Simulation summary

hexagonal ZrNiGa in P$\bar{6}$2c, #190 / DFT (r2SCAN) / formation energy -0.69 eV/atom
monoclinic BaS$_{4}$O$_{13}$ in C2/c, #15 / DFT (r2SCAN) / formation energy -1.61 eV/atom
KAgSe2 in Pmmm / r2SCAN+rVV10 / formation energy -0.57 eV/atom
monoclinic Y$_{5}$S$_{7}$ in C2/m, #12 / DFT (r2SCAN) / formation energy -2.40 eV/atom
cubic K$_{2}$LiMnH$_{6}$ in Fm$\bar{3}$m, #225 / DFT (r2SCAN) / formation energy -0.24 eV/atom
hexagonal Co$_{3}$GaGe$_{2}$ in P6/mmm, #191 / DFT (r2SCAN) / formation energy -0.12 eV/atom
orthorhombic Mg$_{2}$MnGa$_{3}$ in Cmcm, #63 / DFT (r2SCAN) / formation energy -0.20 eV/atom
orthorhombic LiPbCl$_{3}$ in Cmcm, #63 / r2SCAN+rVV10 / formation energy -1.72 eV/atom